formula & system & theory & remark & result \\
\hline
F_O defect in a-In-Ga-Zn-O with a cation ratio of In:Ga:Zn = 2:1:3 & charge -1, as a fluoride ion, with two electrons trapped near it, with F bonded to Zn at 2.01 Å, Zn at 2.12 Å, Zn at 2.23 Å, Zn at 2.29 Å & r²SCAN & a learned potential made the glass; in a larger cell the conduction band may take its electrons & highest harmonic wavenumber of the defect's atoms, with the host held 371 cm-1; Bader charge of that F -0.82 e \\
F_O defect in a-In-Ga-Zn-O with a cation ratio of In:Ga:Zn = 1:1:4 & charge +1, as a fluoride ion, with F bonded to Zn at 1.96 Å, Zn at 2.06 Å, Zn at 2.06 Å, In at 2.53 Å & r²SCAN & a learned potential made the glass & highest harmonic wavenumber of the defect's atoms, with the host held 393 cm-1; Bader charge of that F -0.80 e \\
F_O defect in a-In-Ga-Zn-O with a cation ratio of In:Ga:Zn = 4:2:3 & charge -1, as a fluoride ion, with two electrons trapped near it, with F bonded to Ga at 1.94 Å, Ga at 1.98 Å, Zn at 2.46 Å & r²SCAN & a learned potential made the glass; in a larger cell the conduction band may take its electrons & highest harmonic wavenumber of the defect's atoms, with the host held 428 cm-1; Bader charge of that F -0.81 e \\
interstitial F in non-crystalline Ga2O3 & total charge -1, fluoride configuration, first shell of F: 3 Ga at 1.97, 2.26 and 2.32 Å & r²SCAN & a learned potential made the glass & highest harmonic wavenumber of the defect's atoms, with the host held 394 cm-1; Bader charge of that F -0.81 e \\
interstitial O in loosely packed, low-density amorphous InGaZnO4 (4.75 g/cm³) & charge -2, as an oxide ion, with O bonded to Ga at 1.86 Å, Ga at 1.98 Å, Zn at 2.03 Å & r²SCAN & a learned potential made the glass & highest harmonic wavenumber of the defect's atoms, with the host held 615 cm-1; Bader charge of that O -1.32 e \\
interstitial F in amorphous In-Ga-Zn oxide (In:Ga:Zn = 3:2:1) & charge -1, as a fluoride ion, with F bonded to In at 2.18 Å, In at 2.38 Å & r²SCAN & a learned potential made the glass & highest harmonic wavenumber of the defect's atoms, with the host held 362 cm-1; Bader charge of that F -0.82 e \\
F on O's site in amorphous In2O3 & charge +1, as a fluoride ion, with F bonded to In at 2.13 Å, In at 2.23 Å, In at 2.33 Å & r²SCAN & a learned potential made the glass & highest harmonic wavenumber of the defect's atoms, with the host held 359 cm-1; Bader charge of that F -0.79 e \\
F on O's site in amorphous In-Ga-Zn oxide (In:Ga:Zn = 2:1:1) & charge -1, as a fluoride ion, with two electrons trapped near it, with F bonded to In at 2.30 Å, In at 2.39 Å, In at 2.54 Å & r²SCAN & a learned potential made the glass; in a larger cell the conduction band may take its electrons; the ion has left its site, so it's more like an interstitial near a neutral vacancy & highest harmonic wavenumber of the defect's atoms, with the host held 288 cm-1; Bader charge of that F -0.83 e \\
Cl_O defect in a-In-Ga-Zn-O with a cation ratio of In:Ga:Zn = 2:2:1 & charge -1, as a chloride ion, with two electrons trapped near it, with Cl bonded to In at 2.62 Å, In at 2.68 Å, In at 2.80 Å & r²SCAN & a learned potential made the glass; in a larger cell the conduction band may take its electrons & highest harmonic wavenumber of the defect's atoms, with the host held 247 cm-1; Bader charge of that Cl -0.70 e \\
N_O defect in a-In-Ga-Zn-O with a cation ratio of In:Ga:Zn = 1:3:2 & charge -1, as a nitride ion, with N bonded to Ga at 1.81 Å, Ga at 1.83 Å, Ga at 1.84 Å & r²SCAN & a learned potential made the glass & highest harmonic wavenumber of the defect's atoms, with the host held 853 cm-1; Bader charge of that N -1.66 e \\
substitutional Cl on the O site in amorphous In-Zn-O (In:Zn = 5:1) & charge +1, as a chloride ion, with Cl bonded to In at 2.57 Å, In at 2.58 Å & r²SCAN & a learned potential made the glass & highest harmonic wavenumber of the defect's atoms, with the host held 270 cm-1; Bader charge of that Cl -0.66 e \\
one added water molecule (whole or as two hydroxyls) in amorphous In-Zn oxide (In:Zn = 1:2) & charge 0, as two hydroxyls, with O bonded to Zn at 2.02 Å, In at 2.15 Å, In at 2.26 Å, and O bonded to Zn at 2.01 Å, Zn at 2.04 Å, In at 2.16 Å & r²SCAN & a learned potential made the glass & highest harmonic wavenumber of the defect's atoms, with the host held 3468 cm-1; mean Bader charge of that O -1.28 e \\